First-principles data

[r2SCAN] Rh atom at the Σ3 twist boundary on the (110) plane of bcc Mo, solute at the Mo site with the most free volume, 1 atom per 0.84 nm² (remark: this method missed its lab check): energy change on moving the solute from a substitutional site in bulk Mo to the segregation site = -0.43 eV
[RPBE] manganese segregated at the Mo(110)∥Ru(0001) coincidence interface, A = 1.05 nm² per solute, coincidence lattice of 15:16 surface meshes, azimuthal rotation 24.7°, Ru strained by 3% and 0.9% (remark: not checked against measurements; an idealized interface, with no sites tried inside the Ru): segregation energy at the most stable site, relative to a substitutional site in bulk Mo (negative = favorable segregation) = -0.27 eV
[RPBE] Zn atom at the Mo/Ta coincidence interface with Mo(110) ∥ bcc Ta(110), A = 0.63 nm² per solute, coincidence lattice of 9:8 surface meshes, azimuthal rotation 19.5°, Ta strained by 1.1% and 1.1% (remark: not checked against measurements; an idealized interface, with no sites tried inside the Ta; an atom of the conductor has entered the other material): segregation energy at the most stable site, relative to a substitutional site in bulk Mo (negative = favorable segregation) = -0.30 eV
[PBEsol] Ge at the coincidence interface of Mo(110) with N-terminated TiN(111), one solute atom per 0.98 nm², matched at 14:13 surface cells, rotated by 0.8°, TiN strained by 0.2% and -2.7% (remark: not checked against measurements; an idealized interface, with no sites tried inside the TiN): segregation energy at the most stable site, relative to a substitutional site in bulk Mo (negative = favorable segregation) = -0.30 eV